First-principles data

crystal  space group  theory  result
antiperovskite Sr₃GeO  Pnma, #62  r²SCAN  calculated band gap 0.6 eV
CsNaHfO3  I4mm  r²SCAN  density 6.40 g/cm³; energy above competing phases 87 meV/atom; cohesive energy 5.46 eV/atom
MgCu2-type Pt₂Ba  -  GGA-PBEsol  density 14.24 g/cm³; states at Fermi level 0.56 per eV per atom
CuLa₃Cl₃  Pm3̄m, #221  r²SCAN  calculated band gap 0.0 eV